Calculated properties

Task: estimate the r²SCAN result for In2GeSiO7 (Cm) (-2% biaxial strain in the (010) plane).
Answer: electron effective mass 0.32 m_e